Calculated properties

A (100)-oriented surface of ordered Hf0.5Zr0.5O2 (space group I-4m2, no. 119) (8.0 Å film) was studied in DFT-PBEsol, where its mean distance to the closest neighbouring atom equals 1.990 Å, its geometric slab thickness excluding atomic radii equals 6.264 Å and its shortest nearest-neighbor distance equals 1.929 Å. A (10-10)-oriented surface of Ta2V3Si (tantalum vanadium silicide) (space group P63/mmc, no. 194) (12.7 Å film) was studied in DFT-PBEsol, where its mean distance to the closest neighbouring atom equals 2.512 Å, its geometric slab thickness excluding atomic radii equals 11.44 Å and its shortest nearest-neighbor distance equals 2.036 Å. Within DFT-PBE, a two-dimensional crystal of HfSnTeSSe2 is found to have a mean distance to the closest neighbouring atom of 2.663 Å, a distance between the outermost atomic planes of 3.545 Å, an a-axis length of 7.661 Å, a cell parameter along the b axis of 7.680 Å, an average nearest-neighbor distance around S (CN = 3) of 2.598 Å and an average nearest-neighbor distance around Te (CN = 3) of 2.973 Å. Within DFT-PBE, a (001)-oriented surface of ordered Hf0.5Ti0.5O2 (space group P21/c, no. 14) (10.4 Å film) is found to have a mean distance to the closest neighbouring atom of 1.906 Å, a geometric slab thickness excluding atomic radii of 9.358 Å and a shortest nearest-neighbor distance of 1.816 Å. Within DFT-PBE, a (001)-oriented surface of Ta-Al compound TaAl12 (space group Im-3, no. 204) (3.8 Å film) is found to have a mean distance to the closest neighbouring atom of 2.720 Å, a geometric slab thickness excluding atomic radii of 2.746 Å and a shortest nearest-neighbor distance of 2.702 Å. Within PBE+D3(BJ), a two-dimensional crystal of ordered W0.5Mo0.5Te2 (space group Pmn21, no. 31) (1 layer) is found to have a mean distance to the closest neighbouring atom of 2.740 Å, a distance between the outermost atomic planes of 4.169 Å, an a-axis length of 3.437 Å and a cell parameter along the b axis of 6.283 Å. A (001)-oriented surface of lithium fluoride (space group Fm-3m, no. 225) (16.0 Å film) was studied in DFT-PBEsol, where its mean distance to the closest neighbouring atom equals 1.994 Å, its geometric slab thickness excluding atomic radii equals 14.11 Å and its shortest nearest-neighbor distance equals 1.969 Å. Within DFT-PBE, a thin film exposing the (010) face of Nb-V compound NbV (about 14 Å thick ({110} on the underlying cubic axes), with W for the outermost V) is found to have a mean distance to the closest neighbouring atom of 2.672 Å, a distance between the outermost atomic planes of 11.68 Å and a minimum distance d_min from a substitution site to any atom in the rest of the slab of 2.677 Å. The (10-10) surface of Hf2TaC3 (space group P-3m1) (5.6 Å film) was studied in DFT-PBEsol, where its mean distance to the closest neighbouring atom equals 2.096 Å, its geometric slab thickness excluding atomic radii equals 4.296 Å and its shortest nearest-neighbor distance equals 2.038 Å. Within DFT-PBEsol, a thin film exposing the (110) face of indium arsenide (about 13 Å thick, with P for the outermost As) is found to have a mean distance to the closest neighbouring atom of 2.583 Å, a distance between the outermost atomic planes of 11.04 Å and a minimum distance d_min from a substitution site to any atom in the rest of the slab of 2.541 Å. Within DFT-PBE, a (100)-oriented surface of ordered Mg0.6Zn0.4O (space group C2/m, no. 12) (4.4 Å film) is found to have a mean distance to the closest neighbouring atom of 1.896 Å, a geometric slab thickness excluding atomic radii of 3.299 Å and a shortest nearest-neighbor distance of 1.849 Å. Within PBE+D3(BJ), a two-dimensional crystal of ordered In0.75Ga0.25Se (space group Pm, no. 6) (1 layer) is found to have a mean distance to the closest neighbouring atom of 2.589 Å, a distance between the outermost atomic planes of 5.375 Å, an a-axis length of 3.956 Å and a cell parameter along the b axis of 6.868 Å.